Calculated properties

r²SCAN ΔSCF on r²SCAN+rVV10 geometries gives an N atom (bonded to 2 C and Zr) of intact adsorbed Zr(NMe2)4 on bare β-Si3N4(0001) (coverage 0.67 per nm²) (remark: not checked against measurements; the surface is metastable, as it has a lower form; partly dissociated, with a bond stretched by over 18%) a binding-energy shift of the N 1s photoelectron peak relative to the N site bonded to 2 C and Zr in the gas-phase TDMAZ precursor of 0.56 eV, an initial-state effect on the N 1s XPS shift from N bound to 2 C and Zr in the free Zr(NMe2)4 molecule of 1.66 eV and a ΔEFS(N 1s) relative to N bonded to 2 C and Zr in gaseous Zr(NMe2)4 of -1.10 eV.
r²SCAN on HSE06 geometries predicts that a pair made of boron at a substitutional site and tellurium at a substitutional site in diamond cubic elemental silicon (charge 0, spin 1/2, about Cs symmetry, nucleus: Si with 4 Si at 2.36 Å, 8.13 Å from the atom with the most spin) (remark: the cell is far too small for this state; sensitive to the k-mesh; the isotropic part lacks core polarization) has a ²⁹Si Fermi contact term of -17.8 MHz and an anisotropic ²⁹Si hyperfine constant b (A∥ = a + 2b) of -0.21 MHz.
r²SCAN ΔSCF on r²SCAN+rVV10 geometries predicts that an F atom (bonded to Si; accepting an H bond from N) of intact adsorbed SiF4 on aminated m-HfO₂(001) with 3.8 bridging NH₂/nm² and 3.8 bridging OH/nm² (coverage 0.95 per nm²) (remark: its lab check passed, but had no case like this; the surface is metastable, as it has a lower form) has a F 1s BE (vs. E_vac of the adsorbate-free surface, one-point calibration to experiment) of 690.84 eV.
LAK ΔSCF on r²SCAN geometries gives the O atom (of those within 4 Å) whose 1s level changes most at an O vacancy (charge +2) in amorphous mixed oxide of indium, gallium and zinc in the atomic proportions 4:1:1 (remark: not checked against measurements; a learned potential made the glass; some sites include a lasting rearrangement of the glass) a 1σ spread of the O 1s core-level binding-energy shift over 31 sites of 0.42 eV.
LAK on r²SCAN geometries gives an O atom (bonded to 3 Ga; 2.48 Å from the defect) at an O vacancy holding one H (charge -1; as H on metal; the missing O was bonded to 3 Ga; nearest metals Ga at 1.9 Å, Ga at 2.0 Å, Ga at 2.2 Å, Ga at 3.0 Å and Ga at 3.2 Å) in amorphous Ga2O3 (remark: such values missed their lab check; a learned potential made the glass; metals trap two of the electrons) a ¹⁷O C_Q of 4.54 MHz.
DD-PBE0 on HSE06 geometries predicts that substitutional potassium on the aluminum site in wurtzite aluminium nitride (charge +1, spin 3/2, about C3v symmetry, nucleus: N with 4 Al at 1.86 to 1.90 Å, 2.77 Å from the atom with the most spin, mean of 6 alike) (remark: a state with opposed spins is lower; the ground state is unsure) has an isotropic part of the nitrogen-14 hyperfine tensor of 1.53 MHz, a dipolar hyperfine coupling T of ¹⁴N (A∥ = A_iso + 2T) of 0.92 MHz, a ¹⁴N quadrupole coupling constant e²qQ/h of -0.09 MHz and a net spin within the atom's Voronoi cell of 0.047 electrons.
HSE06 on r²SCAN geometries gives an O atom (bonded to 2 In and 2 Zn; 3.76 Å from the defect) at an O vacancy (charge +2; the missing O was bonded to 1 In, 1 Ga and 2 Zn; nearest metals Zn at 2.2 Å, Ga at 2.3 Å, Zn at 2.4 Å, In at 2.6 Å and Zn at 3.4 Å) in amorphous In-Ga-Zn oxide (In:Ga:Zn = 2:1:3) (remark: such values missed their lab check; a learned potential made the glass) a ¹⁷O C_Q of -3.33 MHz.
transition-state theory on PBEsol with r²SCAN+rVV10's prefactor gives an adsorbed Ti monomer on compressively strained Cu(110) (1.5%, biaxial) (remark: not checked against measurements; only a scale, as the barrier is under 3 kT) a per-path rate constant for hopping in the lowest-barrier direction at 250 °C of 1.5e+11 s⁻¹ and a per-path rate constant for hopping in the lowest-barrier direction at 400 °C of 2.9e+11 s⁻¹.
DD-PBE0 on HSE06 geometries gives a pair made of substitutional beryllium on the boron site and a missing boron atom in h-boron nitride (at the measured lattice, charge -1, spin 1/2, about C1 symmetry) a spin population summed over all B atoms of 0.03 electrons, a spin population summed over all Be atoms of 0.00 electrons and a spin population summed over all N atoms of 0.97 electrons.
transition-state theory on r²SCAN+rVV10 gives a lone Pd adatom at a step of Au(100) whose edge runs along a close-packed row (remark: this method missed its lab check on barriers) a per-path rate constant for hopping along the foot of the step at 25 °C of 7800 s⁻¹, a per-path rate constant for hopping along the foot of the step at 100 °C of 430000 s⁻¹, a per-path rate constant for hopping along the foot of the step at 250 °C of 4.2e+07 s⁻¹ and a per-path rate constant for hopping along the foot of the step at 400 °C of 5.4e+08 s⁻¹.
ωB97M-V/SMD//B3LYP-D4 predicts that H₃O⁺-assisted cleavage of the Si–N bond by H₃PO₄ in water for the Si(CH₃)₃-NHSiH₃ cluster model of SiCN (3 further explicit waters, etchant at 1 mol/L, its parts already together, direct path with no adduct) (remark: this method missed its lab check; ωB97M-V's Si-N barriers are far below those from measured etch rates) has a Gibbs energy of activation at 25 °C taken as the largest increase from the reactants or any preceding minimum of 26.0 kJ mol⁻¹ and a log10 of the Eyring rate constant per bond (s⁻¹) at 25 °C and 1 M preassociated etchant of 8.2.
DFT-HSE06 gives a regular Ge-Ge bond with added NH near the interface of GeO2 on Ge(001) (1.1 Å into the Ge from interface 1) (remark: one site in one model) a spin-only total magnetic moment of the supercell, charge state -1 of 1 μB and a largest atomic Hirshfeld spin population, on Ge, charge state -1 of 0.22 μB.
transition-state theory with Eckart tunneling on CCSD(T)//ωB97X-D3(BJ) predicts that the homogeneous gas reaction in which RuOF₄ and SiH₂Cl₂ swap ligands to yield RuH(O)F₃ and SiHCl₂F (remark: not checked against measurements; its basis overbinds saddles with such heavy atoms, so the barrier is probably too low) has a log10 of the high-pressure-limit rate constant (cm³ molecule⁻¹ s⁻¹) at 100 °C of -21.2, a log10 of the high-pressure-limit rate constant (cm³ molecule⁻¹ s⁻¹) at 200 °C of -19.8, a log10 of the high-pressure-limit rate constant (cm³ molecule⁻¹ s⁻¹) at 300 °C of -18.9 and a log10 of the high-pressure-limit rate constant (cm³ molecule⁻¹ s⁻¹) at 400 °C of -18.2.
DFT-r2SCAN predicts that Zn solute in tungsten hemicarbide (W₂C) (space group P3̄1m, trigonal) (rich limits set by the pure elements or spontaneous vacancies, ignoring other compounds) (remark: this method missed its lab check) has an activation energy for W-vacancy-mediated diffusion at equilibrium under W-rich conditions, referenced to the most stable site of 4.14 eV and an equilibrium activation energy Q for diffusion via W vacancies in the C-rich limit, measured from its lowest-energy site of 4.10 eV.
DFT-HSE06 predicts that B on Si's site next to Sc on Si's site in 4H-SiC (space group P63mc) (4H polytype, charge -1, spin 1/2, on the hexagonal site of Si and the quasi-cubic site of Si, about Cs symmetry, nucleus: Si with 4 C at 1.87 to 1.89 Å, 4.53 Å from the atom with the most spin, mean of 2 alike) (remark: the isotropic part lacks core polarization) has a ²⁹Si Fermi contact term of -8.88 MHz and an anisotropic ²⁹Si hyperfine constant b (A∥ = a + 2b) of -2.07 MHz.
TASK gives interstitial H near the interface of amorphous ZrO2 on amorphous Al2O3 (1.4 Å into the amorphous Al2O3 from interface 2, bonded to 1 O at charge +1, bonded to 1 Zr at charge -1) (remark: one site in one model; a metastable level in HSE06; the H stays a proton, with its electrons on the stack's own atoms; the same calculation in HSE06 missed its lab check) an ε(0/-1) − E_VBM, a-ZrO₂ of 2.56 eV.
G0W0@ωB97X-D3(BJ)//ωB97X-D3(BJ) predicts that gaseous MoCl4(NMe2) (name: tetrachloro(dimethylamido)molybdenum) (remark: not checked against measurements) has a negative of the energy of occupied level 19 relative to vacuum, counted from the highest, degenerate levels grouped of 21.5 eV, a negative of the energy of occupied level 20 relative to vacuum, counted from the highest, degenerate levels grouped of 24.2 eV, a negative of the energy of occupied level 21 relative to vacuum, counted from the highest, degenerate levels grouped of 24.2 eV, a negative of the energy of occupied level 22 relative to vacuum, counted from the highest, degenerate levels grouped of 24.8 eV and a negative of the energy of occupied level 23 relative to vacuum, counted from the highest, degenerate levels grouped of 29.1 eV.
r²SCAN with HSE06 band edges predicts that Na on Ga's site in GaAl3P4 (space group P-43m) (an ordered alloy, in the growth that favours it most, with chemical potentials relative to the elements of -0.71 eV for Na and -0.74 eV for Ga) (remark: not checked against measurements) has an E_form at the VBM (q = 0) of 3.25 eV, an E_form at the VBM (q = -2) of 5.01 eV and a formation energy with the Fermi level at midgap of 2.70 eV.
DFT-HSE06 predicts that an aluminum interstitial in α-aluminum(III) oxide (space group R3̄c, rhombohedral) (net spin 0 μB at charge +3 and 1 μB at charge +2) (remark: one charge is never the lowest (negative U)) has a ΔQ (+3/+2) of 2.76 amu^½ Å and a maximum displacement of any atom between the q = +3 and q = +2 geometries of 0.29 Å.
RPBE on rescaled r²SCAN geometries gives the Cu_Ir-N_i pair in iridium (Ir) (space group Fm3̄m, cubic) (108-site supercell) (remark: not checked against measurements) an E_bind for the most energetically favourable geometry found (positive if bound) of 0.179 eV.
rev-vdW-DF2 predicts that H/RuAl(100) (adatom, Al-terminated surface, preadsorbed CH₃ at 6.5 nm⁻²) (1.07 nm² cell) (remark: this method missed its lab check on clean surfaces) has an energy of formation from H₂(g) of -0.36 eV and a change in adsorbate binding energy from the clean surface (positive = weakened, negative = strengthened) of -0.17 eV.
rev-vdW-DF2 gives RhCp(CO)2 adsorbed on Rh(100) (remark: an adsorbate's ring lies on the surface, and has nearly left its metal) a ΔZPE_ads of -0.14 eV, a total net Bader charge summed over the adsorbate atoms of -0.60 e, an adsorption-induced work function shift Δφ for a surface area of 1.82 nm² per adsorbate of -0.23 eV and a highest adsorbate normal-mode frequency (harmonic approximation) of 3094 1/cm.
HSE06 on r²SCAN geometries predicts that an In atom (with a share of the trapped electrons; neighbours O at 2.08, 2.16 and 2.24 Å; nearest metal Zn at 2.68 Å; 1.25 Å from the defect) at an O vacancy (charge 0; the missing O was bonded to 2 In and 2 Zn; nearest metals In at 1.2 Å, Zn at 2.0 Å, In at 2.5 Å, Zn at 2.7 Å and Zn at 3.6 Å) in amorphous In-Zn oxide (In:Zn = 1:5) (remark: such values missed their lab check, which had only other elements; a learned potential made the glass) has a C_Q(¹¹⁵In) of 283 MHz and a η (EFG) of 0.83.
DFT-r2SCAN gives a Ga atom (bonded to 4 O; 3.05 Å from the defect) at interstitial H (charge -1; as H on metal; nearest metals In at 1.8 Å, In at 1.9 Å, Ga at 2.6 Å, Ga at 3.0 Å and Ga at 3.1 Å) in non-crystalline In-Ga oxide of metal composition In:Ga = 1:2 (remark: not checked against measurements; a learned potential made the glass; usually not the lowest form at this charge; includes a lasting rearrangement of the glass; without the cell's charged background, about 0.2 eV higher per unit of positive charge; with the core hole its sign may differ) an initial-state ΔBE(Ga 1s) vs. the Ga mean in the defect-free film of -0.22 eV and an initial-state Ga 1s core-level binding energy shift relative to the same atom in the defect-free structure of -0.34 eV.
r²SCAN+rVV10 gives single Si atom on free-standing 1L h-BN with a single B vacancy rimmed by 3 substitutional O atoms (at the transition state for passing through) (remark: bonds of the sheet break open) a deformation energy E_def of the sheet of 7.00 eV and a net spin magnetisation of 0.00 μB.
r²SCAN+rVV10//rev-vdW-DF2 predicts that O* on Ru(0001) with 5.9 pre-adsorbed Cl* per nm² (1.02 nm² cell) (remark: the same calculation in rev-vdW-DF2 missed its lab check on clean surfaces) has a ΔE_form (ref. H₂O(g) and H₂(g)) of -0.16 eV and a change in adsorbate binding energy from the clean surface (positive = weakened, negative = strengthened) of 0.56 eV.
r²SCAN-D4/SMD//B3LYP-D4 predicts that Ta-N scission by HF₂⁻ at an oxidized Ta nitride surface (aqueous, cluster model TaO(OH)₂-NHTaO(OH)₂) (3 further explicit waters, etchant at 1 mol/L, a path on which the metal first binds the new group) (remark: this method missed its lab check; includes the metal's uptake of water; the metal may hold too few waters; forms with a further bridge, which can be much lower, were left out) has a ΔG of TS1 for Ta-F bond formation at 25 °C with respect to the separate reactants of -101.8 kJ mol⁻¹, a ΔG for forming the first intermediate, with the bond unbroken and a new non-water ligand on the metal, from the separate reactants at 25 °C of -159.4 kJ mol⁻¹, a ΔG(TS2, Ta–F formation + H transfer) vs. separated reactants at 25 °C of -121.1 kJ mol⁻¹, a relative Gibbs energy ΔG of INT2 (bond uncleaved, incoming non-water group bound to the metal, 25 °C, separated reactants as zero) of -179.8 kJ mol⁻¹ and a Gibbs energy ΔG of the Ta–N bond-breaking transition state TS3 at 25 °C referenced to infinitely separated reactants of -137.1 kJ mol⁻¹.
PBEsol on rescaled r²SCAN geometries gives a freestanding nanowire (growth direction [21̄1̄0], diameter 1.2 nm) of Pd₂Al₃ (space group P3̄m1, trigonal) (30 atoms per repeat, as Al18Pd12) (remark: this method missed its lab check on elements' work functions) a work function Φ of 4.34 eV.
DFT-HSE06 predicts that Pd on Mg's site in MgAl2O4 spinel (space group Fd-3m) has a nearest-neighbour Pd–O distance, charge state -1 of 2.03 Å, a displacement of Pd from the lattice site in charge state -1 of 0.28 Å, a nearest-neighbour Pd–O distance, charge state -2 of 1.92 Å and a displacement of Pd from the lattice site in charge state -2 of 0.78 Å.
r²SCAN+rVV10 gives a wurtzite Al₀.₆₇Sc₀.₃₃N(0001) capacitor with short-circuited Pt(111) electrodes (8 cation planes thick, ordered alloy with zigzag chains of the rarer cation, fcc Pt strained to fit the film, single domain, with 1/3 F added for each outermost cation at its top interface, polarized away from the top interface) (remark: not checked against measurements; an interface reacted) an out-of-plane polarization at the film center normalized to the bulk value of 101 %.
HSE06 ΔSCF on r²SCAN+rVV10 geometries gives a C atom (in C7H10HfN; bonded to H, 2 C and Hf; one of 5 alike) of the adsorbed product of the step O-Hf(C5H5)(NMe2)2* → O-Hf(C5H5)(NMeCH2)* + HNMe2 (earlier: HfCp(NMe2)3 binds at O-H and loses NMe2 as HNMe2) on (101) surface of α-cristobalite SiO₂ with a single-silanol density of 4.9 nm⁻² (coverage 0.61 per nm²) (remark: not checked against measurements; the product may have lower forms) a ΔEB(C 1s) vs. C bonded to H, 2 C and Hf in HfCp(NMe2)3(g) of -0.06 eV.
B3LYP-D4/C-PCM gives the first intermediate in the aqueous cleavage of the Si-Si bond of SiF-Si at a corner of a ten-atom cage cut from silicon and capped with H, as on a (111) face (a cluster model of silicon) by water (helped by NH3) (3 further explicit waters, etchant at 1 mol/L, associative path; at this point: adduct) a r(Si–Si_leaving) of 2.361 Å, a new-bond length d(Si–O) of 1.704 Å and a ∠(new bond, bond to LG) of 118 degrees.